Computed values

PBEsol ΔSCF on r2SCAN+rVV10 geometries gives a C atom (bonded to 3 C and Y; one of 3 alike) of intact adsorbed Y(MeCp)3 on OH-terminated α-cristobalite SiO$_2$(101) bearing 4.9 single Si–OH groups per square nanometer (coverage 0.61 per nm²) (remark: not checked against measurements) a core-level C 1s binding-energy shift (relative to C bonded to 3 C and Y in gaseous Y(MeCp)3) of -0.51 eV.